Relaxed structures from a DFT study of interstitial Pt at the 1/2⟨110⟩ 60° dislocation in Pt (Fm-3m)

They can include metastable forms and reference structures, such as a clean host or a free molecule. Learned potentials proposed many of the starting structures, and made any amorphous part.

The defect in the dipole's cell (Pt631), relaxed in PBEsol with the first 426 atoms held:
631
Lattice="42.2779 0 -0.6929 1.1936 27.1104 0.6847 0 0 8.3149" pbc="T T T"
Pt 19.886 1.14 -0.294
Pt 40.86 10.074 -0.264
Pt 42.398 12.442 -0.335
Pt 14.929 1.365 -0.198
Pt 28.166 5.28 -0.194
Pt 23.306 5.441 -0.23
Pt 25.012 7.633 -0.173
Pt 39.349 7.726 -0.17
Pt 36.134 9.88 -0.16
Pt 41.211 3.319 -0.053
Pt 33.006 5.25 -0.098
Pt 37.839 5.403 -0.083
Pt 29.799 7.508 -0.136
Pt 34.577 7.553 -0.115
Pt 31.403 9.778 -0.118
Pt 26.667 9.852 -0.117
Pt 23.578 12.271 -0.046
Pt 20.491 14.74 0.061
Pt 22.11 16.962 0.119
Pt 6.497 8.136 0.16
Pt 19.104 19.406 0.208
Pt 20.867 21.591 0.25
Pt 3.283 10.302 0.276
Pt 1.832 7.935 0.397
Pt 19.376 26.111 0.375
Pt 3.902 3.552 0.641
Pt 0.425 5.613 0.55
Pt 2.385 1.282 0.67
Pt 5.384 5.79 0.67
Pt 7.409 1.505 0.841
Pt 22.359 1.022 1.047
Pt 17.409 1.259 1.143
Pt 24.053 3.176 1.091
Pt 40.049 12.33 1.115
Pt 12.444 1.446 1.191
Pt 19.124 3.394 1.151
Pt 9.064 3.68 1.159
Pt 30.59 5.237 1.244
Pt 25.738 5.352 1.16
Pt 20.866 5.542 1.173
Pt 15.929 5.752 1.247
Pt 27.405 7.556 1.227
Pt 22.625 7.728 1.214
Pt 41.734 7.829 1.162
Pt 38.498 9.97 1.181
Pt 14.135 3.605 1.255
Pt 35.419 5.313 1.308
Pt 40.266 5.507 1.277
Pt 10.762 5.854 1.346
Pt 32.19 7.507 1.269
Pt 36.963 7.631 1.253
Pt 17.899 7.949 1.26
Pt 13.284 8.148 1.343
Pt 29.034 9.793 1.27
Pt 33.769 9.811 1.255
Pt 24.306 9.941 1.27
Pt 19.616 10.17 1.302
Pt 25.925 12.167 1.324
Pt 42.171 1.156 1.377
Pt 38.747 3.204 1.353
Pt 8.763 8.133 1.436
Pt 14.958 10.408 1.369
Pt 21.236 12.392 1.36
Pt 16.558 12.638 1.411
Pt 22.828 14.614 1.423
Pt 2.049 26.11 1.411
Pt 7.009 26.345 1.436
Pt 10.299 10.499 1.458
Pt 11.866 12.784 1.473
Pt 18.149 14.861 1.467
Pt 13.451 15.044 1.499
Pt 8.742 15.061 1.545
Pt 19.773 17.083 1.526
Pt 15.062 17.283 1.539
Pt 10.327 17.362 1.539
Pt 7.154 19.589 1.536
Pt 3.893 21.74 1.505
Pt 8.726 21.892 1.52
Pt 5.439 24.047 1.453
Pt 5.625 10.413 1.583
Pt 7.17 12.741 1.56
Pt 4.032 14.919 1.631
Pt 5.595 17.263 1.58
Pt 21.477 19.298 1.577
Pt 2.381 19.417 1.591
Pt 16.719 19.502 1.596
Pt 11.931 19.631 1.558
Pt 13.566 21.857 1.617
Pt 10.327 24.161 1.561
Pt 4.186 8.041 1.68
Pt 0.937 10.184 1.742
Pt 2.468 12.557 1.679
Pt 0.869 17.07 1.684
Pt 18.426 21.693 1.653
Pt 20.14 23.853 1.695
Pt 15.229 24.049 1.711
Pt 21.849 25.993 1.715
Pt 11.971 26.372 1.709
Pt 16.908 26.219 1.792
Pt 2.878 5.714 1.933
Pt 1.406 3.435 2.005
Pt 4.893 1.414 2.082
Pt 6.46 3.672 2.175
Pt 42.398 12.442 2.437
Pt 19.886 1.14 2.478
Pt 9.943 1.492 2.474
Pt 21.594 3.28 2.498
Pt 23.306 5.441 2.541
Pt 40.859 10.074 2.507
Pt 14.929 1.365 2.573
Pt 16.637 3.508 2.587
Pt 28.166 5.28 2.577
Pt 18.411 5.65 2.59
Pt 8.079 5.824 2.644
Pt 29.799 7.508 2.636
Pt 25.012 7.633 2.599
Pt 39.349 7.726 2.602
Pt 20.252 7.835 2.617
Pt 36.134 9.88 2.612
Pt 41.211 3.319 2.719
Pt 11.615 3.668 2.662
Pt 33.006 5.25 2.674
Pt 37.839 5.403 2.688
Pt 13.394 5.828 2.683
Pt 34.577 7.553 2.657
Pt 15.576 8.061 2.684
Pt 31.403 9.778 2.654
Pt 26.667 9.852 2.654
Pt 21.955 10.049 2.667
Pt 17.285 10.295 2.717
Pt 23.578 12.271 2.726
Pt 11.017 8.177 2.773
Pt 12.629 10.482 2.798
Pt 18.898 12.518 2.77
Pt 14.214 12.732 2.826
Pt 20.491 14.74 2.833
Pt 2.986 23.939 2.84
Pt 4.534 26.236 2.789
Pt 6.497 8.136 2.932
Pt 7.97 10.47 2.898
Pt 9.519 12.784 2.899
Pt 15.803 14.967 2.87
Pt 11.096 15.078 2.904
Pt 22.11 16.962 2.891
Pt 17.423 17.193 2.923
Pt 7.96 17.331 2.938
Pt 12.695 17.344 2.923
Pt 4.767 19.512 2.939
Pt 9.541 19.634 2.925
Pt 6.312 21.83 2.886
Pt 11.142 21.902 2.95
Pt 7.883 24.131 2.87
Pt 9.486 26.403 2.935
Pt 3.283 10.302 3.048
Pt 4.817 12.664 3.001
Pt 6.387 15.004 2.968
Pt 3.231 17.173 3.01
Pt 19.104 19.406 2.98
Pt 14.325 19.58 2.967
Pt 20.867 21.591 3.021
Pt 15.994 21.783 3.035
Pt 12.779 24.121 3.044
Pt 1.679 14.814 3.077
Pt 17.681 23.958 3.103
Pt 19.376 26.111 3.147
Pt 1.832 7.935 3.169
Pt 14.443 26.308 3.173
Pt 0.425 5.613 3.322
Pt 2.385 1.282 3.441
Pt 3.902 3.552 3.412
Pt 5.385 5.79 3.442
Pt 7.409 1.505 3.613
Pt 22.359 1.022 3.818
Pt 17.409 1.259 3.915
Pt 24.053 3.176 3.863
Pt 19.124 3.394 3.923
Pt 9.064 3.68 3.931
Pt 25.738 5.352 3.931
Pt 20.866 5.543 3.944
Pt 41.734 7.829 3.933
Pt 40.049 12.33 3.886
Pt 12.444 1.446 3.963
Pt 14.135 3.605 4.027
Pt 30.59 5.237 4.016
Pt 40.266 5.507 4.048
Pt 15.929 5.752 4.018
Pt 32.19 7.507 4.04
Pt 27.405 7.556 3.998
Pt 36.963 7.631 4.025
Pt 22.625 7.728 3.986
Pt 17.9 7.949 4.032
Pt 29.034 9.793 4.042
Pt 33.769 9.811 4.026
Pt 24.306 9.941 4.042
Pt 38.498 9.97 3.953
Pt 42.171 1.156 4.149
Pt 38.747 3.204 4.125
Pt 35.419 5.313 4.079
Pt 10.763 5.854 4.118
Pt 13.284 8.148 4.114
Pt 19.616 10.17 4.074
Pt 14.958 10.408 4.14
Pt 25.925 12.167 4.095
Pt 21.236 12.392 4.132
Pt 8.763 8.133 4.208
Pt 10.299 10.499 4.23
Pt 16.558 12.638 4.183
Pt 11.866 12.784 4.245
Pt 22.828 14.614 4.195
Pt 18.149 14.861 4.239
Pt 5.439 24.047 4.225
Pt 2.049 26.11 4.182
Pt 7.009 26.345 4.208
Pt 7.17 12.741 4.331
Pt 13.451 15.044 4.271
Pt 8.742 15.061 4.316
Pt 19.773 17.083 4.298
Pt 15.062 17.283 4.311
Pt 10.327 17.362 4.311
Pt 21.477 19.298 4.349
Pt 7.153 19.589 4.308
Pt 11.931 19.631 4.33
Pt 3.893 21.74 4.277
Pt 8.726 21.892 4.292
Pt 10.327 24.161 4.332
Pt 5.625 10.413 4.355
Pt 2.468 12.557 4.45
Pt 4.032 14.919 4.403
Pt 5.595 17.263 4.352
Pt 2.381 19.417 4.362
Pt 16.719 19.502 4.367
Pt 18.426 21.693 4.425
Pt 13.566 21.857 4.389
Pt 4.186 8.041 4.452
Pt 0.937 10.184 4.514
Pt 0.869 17.07 4.456
Pt 20.14 23.853 4.467
Pt 15.229 24.049 4.482
Pt 21.849 25.992 4.487
Pt 11.971 26.372 4.48
Pt 16.908 26.219 4.564
Pt 2.878 5.714 4.705
Pt 1.406 3.435 4.777
Pt 4.894 1.414 4.854
Pt 6.46 3.672 4.947
Pt 19.886 1.14 5.25
Pt 9.943 1.492 5.246
Pt 42.398 12.442 5.208
Pt 14.929 1.365 5.345
Pt 21.594 3.28 5.27
Pt 28.166 5.28 5.349
Pt 23.306 5.441 5.313
Pt 40.859 10.074 5.279
Pt 16.638 3.508 5.359
Pt 11.615 3.668 5.433
Pt 33.006 5.25 5.445
Pt 18.412 5.65 5.362
Pt 8.079 5.824 5.416
Pt 29.799 7.508 5.408
Pt 25.012 7.633 5.37
Pt 34.577 7.553 5.428
Pt 39.349 7.726 5.373
Pt 20.252 7.835 5.389
Pt 31.403 9.778 5.425
Pt 26.667 9.852 5.426
Pt 36.134 9.88 5.384
Pt 21.955 10.049 5.439
Pt 41.211 3.319 5.491
Pt 37.839 5.403 5.46
Pt 13.394 5.828 5.455
Pt 15.576 8.061 5.456
Pt 11.017 8.177 5.545
Pt 17.285 10.295 5.489
Pt 23.578 12.271 5.498
Pt 18.898 12.518 5.542
Pt 12.629 10.482 5.569
Pt 14.214 12.732 5.597
Pt 20.491 14.74 5.604
Pt 15.803 14.967 5.641
Pt 2.986 23.939 5.612
Pt 7.883 24.131 5.642
Pt 4.534 26.236 5.56
Pt 6.497 8.136 5.703
Pt 7.97 10.47 5.67
Pt 9.519 12.784 5.67
Pt 6.387 15.004 5.739
Pt 11.096 15.078 5.675
Pt 22.11 16.962 5.663
Pt 17.423 17.193 5.695
Pt 7.96 17.331 5.71
Pt 12.695 17.344 5.695
Pt 4.767 19.512 5.711
Pt 9.541 19.634 5.697
Pt 14.325 19.58 5.739
Pt 6.312 21.83 5.658
Pt 11.142 21.902 5.722
Pt 9.486 26.403 5.706
Pt 3.283 10.302 5.819
Pt 4.817 12.664 5.772
Pt 1.679 14.814 5.848
Pt 3.231 17.173 5.782
Pt 19.104 19.406 5.751
Pt 20.867 21.591 5.793
Pt 15.994 21.783 5.807
Pt 12.779 24.121 5.815
Pt 1.832 7.935 5.94
Pt 17.68 23.958 5.875
Pt 19.376 26.111 5.919
Pt 14.443 26.308 5.944
Pt 0.425 5.613 6.093
Pt 2.385 1.282 6.213
Pt 3.902 3.552 6.184
Pt 5.385 5.79 6.213
Pt 7.409 1.505 6.384
Pt 22.359 1.022 6.59
Pt 24.053 3.176 6.634
Pt 17.409 1.259 6.687
Pt 12.444 1.446 6.735
Pt 19.124 3.394 6.695
Pt 9.064 3.68 6.702
Pt 25.738 5.352 6.703
Pt 20.866 5.543 6.716
Pt 41.734 7.829 6.705
Pt 38.498 9.97 6.725
Pt 40.049 12.33 6.658
Pt 14.135 3.605 6.798
Pt 30.59 5.237 6.788
Pt 40.266 5.507 6.82
Pt 15.929 5.752 6.79
Pt 32.19 7.507 6.812
Pt 27.405 7.556 6.77
Pt 36.963 7.631 6.797
Pt 22.625 7.728 6.758
Pt 17.9 7.949 6.803
Pt 29.034 9.793 6.814
Pt 33.769 9.811 6.798
Pt 24.306 9.941 6.814
Pt 19.616 10.17 6.846
Pt 42.171 1.156 6.921
Pt 38.747 3.204 6.897
Pt 35.419 5.313 6.851
Pt 10.762 5.854 6.889
Pt 13.284 8.148 6.886
Pt 14.958 10.408 6.912
Pt 25.925 12.167 6.867
Pt 21.236 12.392 6.904
Pt 8.763 8.133 6.98
Pt 10.299 10.499 7.002
Pt 16.558 12.638 6.954
Pt 11.866 12.784 7.017
Pt 22.828 14.614 6.966
Pt 18.149 14.861 7.011
Pt 13.451 15.044 7.042
Pt 3.893 21.74 7.048
Pt 5.439 24.047 6.996
Pt 2.049 26.11 6.954
Pt 7.009 26.345 6.979
Pt 5.625 10.413 7.126
Pt 7.17 12.741 7.103
Pt 8.742 15.061 7.088
Pt 19.773 17.083 7.07
Pt 5.595 17.263 7.123
Pt 15.062 17.283 7.083
Pt 10.327 17.362 7.083
Pt 21.477 19.298 7.12
Pt 2.381 19.417 7.134
Pt 16.719 19.502 7.139
Pt 7.153 19.589 7.08
Pt 11.931 19.631 7.101
Pt 8.726 21.892 7.063
Pt 10.327 24.161 7.104
Pt 4.186 8.041 7.224
Pt 2.468 12.557 7.222
Pt 4.032 14.919 7.174
Pt 0.869 17.07 7.227
Pt 18.426 21.693 7.196
Pt 13.566 21.857 7.16
Pt 20.14 23.853 7.239
Pt 0.937 10.184 7.286
Pt 15.229 24.049 7.254
Pt 21.849 25.992 7.259
Pt 16.908 26.219 7.336
Pt 11.971 26.372 7.252
Pt 1.406 3.435 7.549
Pt 2.878 5.714 7.477
Pt 4.893 1.414 7.625
Pt 6.46 3.672 7.718
Pt 9.943 1.492 8.018
Pt 21.594 3.28 8.042
Pt 16.637 3.508 8.131
Pt 18.411 5.65 8.134
Pt 11.615 3.668 8.205
Pt 8.079 5.824 8.187
Pt 13.393 5.828 8.227
Pt 20.252 7.835 8.16
Pt 15.576 8.061 8.227
Pt 21.955 10.049 8.211
Pt 11.017 8.177 8.317
Pt 17.285 10.295 8.261
Pt 12.629 10.482 8.341
Pt 18.898 12.518 8.314
Pt 4.533 26.236 8.332
Pt 7.97 10.47 8.442
Pt 14.214 12.732 8.369
Pt 9.519 12.784 8.442
Pt 15.803 14.967 8.413
Pt 11.096 15.078 8.447
Pt 6.312 21.83 8.429
Pt 2.986 23.939 8.384
Pt 7.883 24.131 8.414
Pt 4.817 12.664 8.544
Pt 6.387 15.004 8.511
Pt 17.423 17.193 8.467
Pt 7.96 17.331 8.482
Pt 12.695 17.344 8.467
Pt 4.767 19.512 8.483
Pt 9.541 19.634 8.468
Pt 14.325 19.58 8.511
Pt 11.142 21.902 8.493
Pt 9.485 26.403 8.478
Pt 1.679 14.814 8.62
Pt 3.231 17.173 8.554
Pt 15.994 21.783 8.578
Pt 17.68 23.958 8.647
Pt 12.779 24.121 8.587
Pt 14.443 26.308 8.716
Pt 24.841 0.926 -0.365
Pt 26.515 3.082 -0.264
Pt 29.797 0.736 -0.194
Pt 37.7 12.221 -0.216
Pt 34.567 14.377 -0.155
Pt 31.402 2.982 -0.113
Pt 28.274 12.086 -0.078
Pt 32.989 12.065 -0.127
Pt 29.861 14.333 -0.061
Pt 31.434 16.6 -0.061
Pt 34.745 0.843 -0.016
Pt 39.703 1.047 0.008
Pt 36.295 3.114 -0.034
Pt 25.171 14.492 0.007
Pt 26.773 16.717 0.042
Pt 28.405 18.958 0.048
Pt 23.8 19.168 0.154
Pt 25.616 21.386 0.194
Pt 27.598 23.555 0.168
Pt 22.606 23.76 0.272
Pt 29.348 25.671 0.288
Pt 24.333 25.898 0.278
Pt 32.868 23.49 0.54
Pt 34.401 25.703 0.644
Pt 39.385 25.898 0.736
Pt 37.903 23.642 0.786
Pt 42.815 23.83 0.78
Pt 36.571 21.337 0.928
Pt 41.346 21.532 0.876
Pt 39.929 19.194 1.02
Pt 27.32 0.811 1.064
Pt 41.61 14.697 1.056
Pt 38.452 16.832 1.124
Pt 28.963 2.999 1.196
Pt 35.346 12.127 1.22
Pt 36.915 14.469 1.176
Pt 35.262 18.956 1.177
Pt 32.244 0.737 1.307
Pt 33.837 3.02 1.327
Pt 30.63 12.05 1.287
Pt 32.212 14.325 1.282
Pt 33.777 16.613 1.26
Pt 32.177 21.124 1.334
Pt 37.212 0.936 1.393
Pt 27.515 14.397 1.36
Pt 29.106 16.642 1.379
Pt 30.676 18.914 1.379
Pt 24.443 16.827 1.467
Pt 26.117 19.061 1.498
Pt 28.036 21.294 1.521
Pt 30.151 23.387 1.541
Pt 23.256 21.493 1.603
Pt 25.078 23.666 1.608
Pt 26.826 25.789 1.625
Pt 31.837 25.571 1.895
Pt 35.369 23.529 2.106
Pt 36.87 25.783 2.103
Pt 41.853 25.998 2.118
Pt 40.362 23.73 2.18
Pt 42.289 19.309 2.338
Pt 38.952 21.43 2.299
Pt 24.837 0.925 2.404
Pt 40.798 16.947 2.44
Pt 26.512 3.084 2.504
Pt 39.262 14.581 2.503
Pt 37.583 19.08 2.486
Pt 34.388 21.148 2.505
Pt 29.778 0.713 2.577
Pt 32.989 12.066 2.645
Pt 37.699 12.219 2.556
Pt 34.566 14.373 2.622
Pt 36.113 16.716 2.582
Pt 31.395 2.97 2.658
Pt 36.283 3.103 2.736
Pt 28.274 12.087 2.692
Pt 29.862 14.336 2.708
Pt 31.438 16.602 2.707
Pt 32.958 18.898 2.701
Pt 34.705 0.812 2.753
Pt 39.696 1.045 2.778
Pt 25.171 14.493 2.777
Pt 26.773 16.722 2.81
Pt 28.418 18.978 2.843
Pt 23.804 19.17 2.924
Pt 25.638 21.388 2.942
Pt 1.481 21.637 2.919
Pt 27.559 23.548 2.952
Pt 22.597 23.76 3.042
Pt 24.329 25.897 3.049
Pt 30.304 21.217 3.077
Pt 29.309 25.656 3.052
Pt 32.698 23.218 3.332
Pt 34.304 25.615 3.417
Pt 39.37 25.895 3.504
Pt 41.353 21.532 3.647
Pt 37.895 23.637 3.55
Pt 42.816 23.831 3.551
Pt 27.305 0.826 3.835
Pt 41.61 14.697 3.828
Pt 39.931 19.192 3.791
Pt 36.632 21.317 3.786
Pt 38.453 16.832 3.895
Pt 28.961 3.001 3.965
Pt 35.346 12.132 3.993
Pt 36.915 14.473 3.95
Pt 33.773 16.638 4.033
Pt 35.258 18.981 3.994
Pt 32.238 0.724 4.071
Pt 33.835 3.016 4.095
Pt 30.631 12.052 4.059
Pt 32.213 14.331 4.055
Pt 27.515 14.394 4.13
Pt 37.214 0.938 4.161
Pt 29.098 16.631 4.151
Pt 24.442 16.826 4.237
Pt 30.697 18.897 4.175
Pt 26.116 19.057 4.267
Pt 28.003 21.294 4.346
Pt 23.24 21.491 4.365
Pt 30.066 23.443 4.41
Pt 25.061 23.66 4.378
Pt 26.814 25.791 4.398
Pt 31.828 25.552 4.642
Pt 35.403 23.529 4.868
Pt 40.366 23.729 4.949
Pt 36.877 25.787 4.866
Pt 41.853 25.998 4.888
Pt 42.289 19.309 5.11
Pt 34.038 21.292 5.135
Pt 38.977 21.427 5.089
Pt 24.836 0.925 5.179
Pt 40.799 16.947 5.211
Pt 29.787 0.732 5.341
Pt 26.512 3.085 5.279
Pt 37.699 12.222 5.328
Pt 39.263 14.583 5.275
Pt 37.59 19.086 5.27
Pt 31.4 2.977 5.426
Pt 32.991 12.071 5.417
Pt 34.565 14.392 5.393
Pt 36.11 16.734 5.353
Pt 34.74 0.837 5.522
Pt 39.704 1.048 5.549
Pt 36.294 3.113 5.506
Pt 28.274 12.084 5.464
Pt 29.862 14.332 5.482
Pt 25.169 14.488 5.549
Pt 31.437 16.601 5.483
Pt 32.945 18.941 5.452
Pt 26.766 16.708 5.581
Pt 28.415 18.97 5.598
Pt 31.314 21.299 5.617
Pt 23.796 19.167 5.693
Pt 25.583 21.38 5.7
Pt 1.483 21.637 5.691
Pt 27.562 23.569 5.736
Pt 22.601 23.759 5.816
Pt 29.318 25.689 5.824
Pt 24.331 25.895 5.823
Pt 32.845 23.441 6.124
Pt 34.386 25.681 6.185
Pt 37.908 23.634 6.321
Pt 42.818 23.83 6.323
Pt 39.386 25.897 6.275
Pt 41.359 21.531 6.427
Pt 36.528 21.348 6.488
Pt 27.319 0.822 6.609
Pt 41.61 14.697 6.6
Pt 39.935 19.193 6.567
Pt 28.965 3.004 6.738
Pt 36.915 14.478 6.719
Pt 38.454 16.834 6.667
Pt 35.245 19.008 6.736
Pt 32.268 0.762 6.846
Pt 30.631 12.051 6.83
Pt 35.347 12.134 6.763
Pt 32.215 14.33 6.826
Pt 33.773 16.647 6.81
Pt 37.23 0.946 6.934
Pt 33.846 3.027 6.867
Pt 27.515 14.393 6.903
Pt 29.096 16.631 6.919
Pt 30.699 18.898 6.874
Pt 24.442 16.825 7.011
Pt 26.102 19.047 7.033
Pt 27.882 21.263 7.017
Pt 23.246 21.491 7.148
Pt 30.213 23.499 7.107
Pt 25.078 23.657 7.154
Pt 26.826 25.794 7.176
Pt 31.884 25.636 7.417
Pt 36.912 25.802 7.64
Pt 35.432 23.557 7.651
Pt 40.366 23.729 7.722
Pt 41.859 25.998 7.66
Pt 34.133 21.276 7.847
Pt 38.939 21.434 7.84
Pt 42.291 19.308 7.884
Pt 39.262 14.583 8.046
Pt 40.798 16.947 7.984
Pt 37.584 19.085 8.026
Pt 36.113 16.723 8.122
Pt 30.184 21.145 8.118
Pt 32.954 18.912 8.198
Pt 1.485 21.637 8.465

The defect in the perfect supercell (Pt244), relaxed in PBEsol with the first 33 atoms held:
244
Lattice="21.6026 0 1.3858 12.0015 20.3671 1.3858 0 0 8.3149" pbc="T T T"
Pt 5.601 4.526 1.386
Pt 12.002 6.789 1.386
Pt 6.401 2.263 2.772
Pt 3.2 4.526 2.772
Pt 8.001 4.526 2.772
Pt 24.003 6.789 2.772
Pt 16.002 9.052 2.772
Pt 20.803 9.052 2.772
Pt 17.602 11.315 2.772
Pt 5.601 4.526 4.157
Pt 12.002 6.789 4.157
Pt 21.603 6.789 4.157
Pt 18.402 9.052 4.157
Pt 6.401 2.263 5.543
Pt 3.2 4.526 5.543
Pt 8.001 4.526 5.543
Pt 24.003 6.789 5.543
Pt 16.002 9.052 5.543
Pt 20.803 9.052 5.543
Pt 17.602 11.315 5.543
Pt 5.601 4.526 6.929
Pt 12.002 6.789 6.929
Pt 21.603 6.789 6.929
Pt 18.402 9.052 6.929
Pt 6.401 2.263 8.315
Pt 3.2 4.526 8.315
Pt 8.001 4.526 8.315
Pt 24.003 6.789 8.315
Pt 16.002 9.052 8.315
Pt 20.803 9.052 8.315
Pt 17.602 11.315 8.315
Pt 21.603 6.789 9.701
Pt 18.402 9.052 9.701
Pt 2.429 0.014 1.389
Pt 7.2 0.004 1.387
Pt 11.967 0.025 1.373
Pt 16.759 0.123 1.355
Pt 4.012 2.271 1.385
Pt 8.793 2.267 1.387
Pt 13.584 2.309 1.376
Pt 18.407 2.316 1.382
Pt 10.397 4.527 1.386
Pt 15.196 4.562 1.387
Pt 7.201 6.773 1.385
Pt 16.802 6.805 1.386
Pt 8.807 9.016 1.387
Pt 13.607 9.052 1.387
Pt 10.42 11.271 1.381
Pt 15.21 11.311 1.389
Pt 12.036 13.555 1.38
Pt 13.648 15.841 1.382
Pt 14.353 0.116 2.717
Pt 9.648 13.463 2.724
Pt 28.843 13.455 2.742
Pt 11.324 15.837 2.727
Pt 25.475 15.838 2.735
Pt 32.131 18.107 2.747
Pt 0.051 0.013 2.777
Pt 4.813 0.007 2.774
Pt 9.591 0.005 2.77
Pt 19.302 0.143 2.782
Pt 1.626 2.278 2.774
Pt 11.193 2.272 2.77
Pt 16.001 2.318 2.784
Pt 20.837 2.316 2.779
Pt 12.794 4.547 2.769
Pt 22.411 4.54 2.772
Pt 17.603 4.559 2.772
Pt 4.798 6.775 2.77
Pt 9.604 6.773 2.772
Pt 14.4 6.805 2.773
Pt 19.204 6.802 2.771
Pt 6.401 9.018 2.77
Pt 11.21 9.031 2.771
Pt 25.599 9.032 2.768
Pt 8.003 11.26 2.785
Pt 12.812 11.307 2.774
Pt 22.385 11.301 2.768
Pt 27.198 11.262 2.763
Pt 14.413 13.574 2.775
Pt 19.189 13.572 2.772
Pt 23.956 13.554 2.761
Pt 16.021 15.842 2.774
Pt 20.773 15.833 2.771
Pt 30.381 15.854 2.847
Pt 12.849 18.124 2.791
Pt 17.609 18.109 2.774
Pt 22.358 18.106 2.76
Pt 27.221 18.09 2.838
Pt 27.78 15.53 3.903
Pt 29.822 18.421 3.907
Pt 24.682 18.109 4.103
Pt 2.428 0.014 4.162
Pt 7.203 0.004 4.157
Pt 11.985 0.011 4.156
Pt 4.012 2.27 4.16
Pt 8.797 2.265 4.157
Pt 13.584 2.313 4.156
Pt 18.394 2.316 4.161
Pt 10.399 4.521 4.157
Pt 15.197 4.561 4.158
Pt 20.005 4.556 4.159
Pt 7.2 6.774 4.157
Pt 16.803 6.804 4.158
Pt 8.807 9.017 4.158
Pt 23.194 9.037 4.157
Pt 13.604 9.057 4.158
Pt 10.42 11.265 4.16
Pt 15.207 11.313 4.159
Pt 19.991 11.308 4.156
Pt 24.768 11.262 4.16
Pt 26.303 13.435 4.158
Pt 12.018 13.567 4.162
Pt 16.799 13.575 4.16
Pt 21.574 13.564 4.155
Pt 9.178 15.569 4.166
Pt 13.65 15.842 4.162
Pt 18.394 15.837 4.159
Pt 23.155 15.823 4.167
Pt 15.23 18.113 4.162
Pt 19.987 18.103 4.157
Pt 4.814 0.007 5.544
Pt 9.59 0.004 5.542
Pt 19.299 0.138 5.547
Pt 1.617 2.276 5.548
Pt 11.192 2.272 5.542
Pt 16 2.318 5.532
Pt 20.837 2.314 5.542
Pt 12.794 4.547 5.545
Pt 22.412 4.54 5.545
Pt 17.603 4.559 5.546
Pt 4.799 6.776 5.544
Pt 9.604 6.773 5.542
Pt 14.399 6.805 5.542
Pt 19.206 6.803 5.545
Pt 6.401 9.019 5.544
Pt 11.21 9.031 5.546
Pt 25.601 9.022 5.543
Pt 8.002 11.26 5.533
Pt 12.811 11.306 5.546
Pt 22.377 11.3 5.542
Pt 27.212 11.261 5.542
Pt 14.412 13.573 5.546
Pt 19.189 13.571 5.542
Pt 23.951 13.565 5.541
Pt 28.81 13.588 5.542
Pt 16.017 15.842 5.546
Pt 20.774 15.833 5.541
Pt 25.613 15.851 5.54
Pt 28.803 16.971 5.536
Pt 12.848 18.122 5.537
Pt 17.609 18.108 5.544
Pt 22.354 18.103 5.541
Pt 31.992 18.094 5.55
Pt 26.827 18.375 5.544
Pt 28.796 20.357 5.548
Pt 0.045 0.023 5.556
Pt 14.354 0.115 5.594
Pt 9.651 13.46 5.602
Pt 11.323 15.835 5.603
Pt 2.429 0.012 6.933
Pt 7.199 0.004 6.928
Pt 11.967 0.024 6.938
Pt 4.011 2.271 6.93
Pt 8.793 2.268 6.926
Pt 13.584 2.308 6.936
Pt 18.407 2.314 6.939
Pt 10.397 4.526 6.928
Pt 20.007 4.546 6.933
Pt 15.196 4.562 6.928
Pt 7.201 6.773 6.929
Pt 16.802 6.805 6.93
Pt 8.807 9.016 6.929
Pt 23.195 9.039 6.929
Pt 13.607 9.052 6.929
Pt 10.42 11.269 6.94
Pt 15.21 11.311 6.928
Pt 19.991 11.307 6.93
Pt 24.769 11.264 6.923
Pt 26.306 13.438 6.923
Pt 12.036 13.553 6.945
Pt 16.803 13.575 6.929
Pt 21.573 13.564 6.928
Pt 13.646 15.84 6.944
Pt 18.395 15.837 6.929
Pt 23.154 15.822 6.913
Pt 15.231 18.113 6.932
Pt 19.983 18.104 6.929
Pt 16.763 0.12 6.961
Pt 24.679 18.109 6.978
Pt 27.789 15.532 7.18
Pt 29.819 18.406 7.183
Pt 27.224 18.092 8.248
Pt 0.045 0.024 8.313
Pt 4.813 0.007 8.316
Pt 9.581 0.01 8.313
Pt 19.213 0.017 8.322
Pt 1.617 2.276 8.315
Pt 11.183 2.279 8.313
Pt 15.972 2.326 8.314
Pt 20.811 2.276 8.319
Pt 12.794 4.543 8.314
Pt 22.406 4.533 8.316
Pt 17.601 4.558 8.316
Pt 4.797 6.777 8.315
Pt 9.606 6.774 8.315
Pt 14.398 6.803 8.315
Pt 19.206 6.801 8.315
Pt 6.403 9.02 8.315
Pt 11.21 9.035 8.316
Pt 25.599 9.031 8.317
Pt 8.032 11.252 8.316
Pt 12.82 11.299 8.318
Pt 22.386 11.302 8.316
Pt 27.199 11.263 8.321
Pt 28.844 13.457 8.348
Pt 9.63 13.58 8.32
Pt 14.422 13.568 8.318
Pt 19.19 13.571 8.315
Pt 23.958 13.554 8.319
Pt 11.204 15.812 8.323
Pt 16.017 15.841 8.318
Pt 20.772 15.833 8.313
Pt 25.478 15.838 8.342
Pt 30.387 15.853 8.256
Pt 12.867 18.097 8.32
Pt 17.609 18.107 8.317
Pt 22.356 18.105 8.321
Pt 32.128 18.108 8.354
Pt 20.007 4.547 9.7
Pt 23.199 9.045 9.7
Pt 19.992 11.307 9.7
Pt 24.794 11.301 9.699
Pt 16.803 13.574 9.703
Pt 21.573 13.567 9.699
Pt 26.392 13.56 9.698
Pt 18.395 15.838 9.701
Pt 23.136 15.848 9.697
Pt 28 15.836 9.699
Pt 15.231 18.113 9.705
Pt 19.987 18.105 9.7
Pt 24.8 18.134 9.697
Pt 29.606 18.108 9.705
Pt 26.374 20.365 9.699
